Calculated properties

crystal & theory & remark & Gibbs adsorption energy within the harmonic approximation at 200 °C and 10 Pa [eV] & Gibbs adsorption energy within the harmonic approximation at 300 °C and 10 Pa [eV] & Gibbs adsorption energy within the harmonic approximation at 400 °C and 10 Pa [eV] \\
\hline
SiBr$_2$(CH$_3$)$_2$ on Mo(110) & rev-vdW-DF2 & this method missed its lab check on binding energies & 0.31 & 0.56 & 0.81 \\